WMoB4 in Pmmn, spin-orbit: if heavy; the Boltzmann equation for a metal (r²SCAN, scaled by Ziman's formula, with PBEsol's spin-orbit correction); resistivity due to phonon scattering at 77 K, calculated with Ziman's formula 1.17 μΩ-cm